DFT results

1. β-MnNi: LAK near-Fermi-level density of states (DOS, window half-width ≈ 0.4 eV) 0.413 states/eV per atom, spin polarization near E$_{F}$ -30.93 %, largest atomic spin magnetic moment 3.795 μ_B